Simulation summary

Within r2SCAN+rVV10, a freestanding ZrO2 membrane with (111) faces and 6 cation layers, derived from the polar oIII polymorph (Pca2_1) (polarization along c, 1 OH⁻ added on the face P points toward and 1 H⁺ on the face it points away from, 2 La replacing Zr with 1 O vacancy per 46 Å² cell, dopants in the first cation layer of the face P points toward) (remark: not checked against measurements; sensitive to the arrangement of H; the k-mesh can miss a band edge) is found to have an ionization energy at the positive polar face of 5.54 eV, an IE of the P⁻ face of 6.30 eV, an Eea (positively polarised face) of 1.24 eV, an electron affinity E_vac − EC on the side with negative bound polarization charge of 2.01 eV and a calculated bandgap (counting any surface states) of 4.30 eV.
Within r2SCAN-D4//ωB97X-D3(BJ), TaH(CH3)3Cl + AlH3 → TaH2(CH3)3 + AlH2Cl (gas-phase ligand exchange) (remark: not checked against measurements) is found to have a ΔH of reaction at 298 K of 16.0 kJ/mol.
Within DFT-r2SCAN, a Zn atom (bonded to 4 O; 3.69 Å from the defect) at an O vacancy (charge 0; the missing O was bonded to 2 Ga and 1 Zn; nearest metals Ga at 1.2 Å, Ga at 1.7 Å, Zn at 2.7 Å, Ga at 3.1 Å and Zn at 3.3 Å) in amorphous Ga-Zn oxide (Ga:Zn = 1:1) (remark: not checked against measurements; a learned potential made the glass; with the core hole its sign may differ) is found to have an initial-state ΔBE(Zn 1s) vs. the Zn mean in the defect-free film of 0.21 eV and a Zn 1s binding energy shift in the initial-state approximation, relative to the same atom without the defect of -0.11 eV.
Within PBEsol on r2SCAN geometries, the recoil ejection of AlF from the surface of initially clean α-Al2O3(0001) after substitution of O by 2 F (7.3 nm⁻²) (outward normal recoil direction for the entire AlF unit, held by 1 Al-O and 2 Al-F bonds to the surface, Al 0.88 Å below the uppermost atom, 1.37 nm² slab at 0 K) (remark: not checked against measurements) is found to have an energy cost of removing a neutral AlF group with both fragment and surface held rigid of 11.38 eV.
Substitutional Cd on the Ru site in RuTi intermetallic (Pm-3m) was studied in RPBE on r2SCAN geometries (remark: not checked against measurements), where its defect formation energy of dissolved Cd, chemical potentials fixed by bulk Cd and bulk Ru equals 2.56 eV.
wurtzite-type GaN with calcium substituted on 8.33% and silicon on 8.33% of the cation sites (biaxially strained (0%) (0001) film, single Ga40Ca4Si4N48 SQS, coherent polarization reversal through the layered hexagonal phase) was studied in r2SCAN+rVV10, where its transition-state cell volume normalised by the number of cation sites equals 22.24 Å³, its (c/a)_TS equals 1.566 and its calculated bandgap (at the transition state) equals 2.06 eV.
Within RPBE on r2SCAN geometries, vacancy-mediated Al diffusion in ruthenium monosilicide (Pm-3m) (substitutional on the Si site, paired with V_Si) (remark: not checked against measurements; activation energies built on it missed their lab check) is found to have a 3D migration barrier of 2.36 eV and a highest saddle-point energy for solute jumps, relative to the most stable solute–vacancy pair of 2.36 eV.
Within PBEsol ΔSCF on r2SCAN+rVV10 geometries, a surface Ga atom (bonded to 3 N, and to Cl of the adsorbate; 0.2 Å below the adsorbate-free surface's top heavy atom) beside intact adsorbed Cl2 on pristine GaN(10-10) (areal coverage of 1.01 per square nanometer) (remark: its lab check passed, but had no case like this; its calibration, in a metal, may not carry over; at best metastable, as a reacted form is lower) is found to have an EB(Ga 2p3/2) (adsorbate-free surface E_vac = 0, calibrated to one experimental line) of 1122.10 eV.
Within ωB97X-D3(BJ), the transition state for gas-phase ligand exchange between CoCl2 and Si2H6 to give CoHCl and SiH3SiH2Cl (quartet (S = 3/2) route) is found to have a magnitude of the imaginary vibrational frequency of 228 cm⁻¹, a Co–Si bond length for the shorter additional bond between the two reactants of 2.65 Å, a Mayer BO (Co-Si, shorter additional reactant–reactant bond) of 0.28, a cobalt–silicon interatomic distance (longer additional reactant–reactant bond) of 2.70 Å, a Co–Si Mayer bond order (longer extra bond linking the reactants) of 0.27 and a Co···H separation in the additional bonding contact between the reactants of 1.86 Å.
Within HSE06//r2SCAN+rVV10, the reaction Br(surface) + 1/2 F2(g) → F(surface) + 1/2 Br2(g) on F-exchanged Si(100)-(2×1):Br (one Br per dimer atom) with 5.1 Br per nm² converted to F (1.18 nm² slab cell) (remark: r2SCAN+rVV10 missed its lab check on metals) is found to have an integral reaction energy at this coverage, averaged from zero coverage of -2.54 eV.
Ge_Ti-doped TiO2 anatase (I41/amd) at 1.56% Ti-site occupancy (4.6×10^20 cm^-3) (neutral dopants on a regular lattice, r2SCAN cell of the dopant-free crystal, SOC off) was studied in DFT-r2SCAN (remark: not checked against measurements), where its rms electron–defect scattering matrix element of the dopant multiplied by supercell volume Ω, for q = 0.66 Å⁻¹ at 0.12 eV from the conduction band edge equals 46 eV Å³.
Within DFT (LDA), polar orthorhombic (Pca21) ZrO2 with Zn on 6.25% of the cation sites and Mo on 6.25% of the cation sites (stress-free, one quasi-random Zr28Zn2Mo2O64 cell, uniform polarization reversal with oxygen crossing the cation planes, through Pbcm) (remark: not checked against measurements) is found to have a barrier height for polarization switching of 109.1 meV per formula unit, an energy of the switched state relative to the initial state, with the dopant sites unchanged of 3.4 meV per formula unit and a switched charge density along c divided by two (Ps) of 67.9 μC/cm².